crystal & space group & theory & volume per atom [Å3/atom] \\
\hline
CuGa2RhS5 & P1 & r2SCAN+rVV10 & 19 \\
VCr3MnSn & P3m1 & r2SCAN & 15 \\
Fe4Al3Ge & I4/mmm & r2SCAN & 13 \\
RhZrSbSe5 & Pm & r2SCAN+rVV10 & 23 \\